Q: What does r2SCAN+SOC give for AuAgPd$_{10}$ (P4/mmm) (remark: doubtful: it includes the strain energy of another functional's geometry)?
A: The energy relative to the composition-weighted average of Pd$_{5}$Au and Pd$_{5}$Ag in their P4/mmm forms is -4.560 meV/atom.